DFT results

compound & symmetry & case & theory & remark & result \\
\hline
clean Y$_2$O$_3$(111) slab with the bixbyite structure & - & top Y atom (originally bonded to 5 O) carrying 3 Cl and 1 NH3 (the surface has 3 H on its O atoms), 1.94 nm^2 surface supercell & r2SCAN+rVV10 & a state may be metastable & Bader charge of the Y atom 2.17 e; total Bader charge of the ligands -2.38 e; outward displacement of the Y atom 0.84 Å; length of the Y atom's shortest bond to the surface 2.06 Å; number of the Y atom's remaining bonds to the surface 3 \\
ordered In$_{0.75}$Al$_{0.25}$As & P$\bar{4}$3m & Y$_\text{In}$, chemically ordered alloy & r2SCAN+rVV10 & - & Bader charge of the Y atom (defect charge 0) 1.82 e \\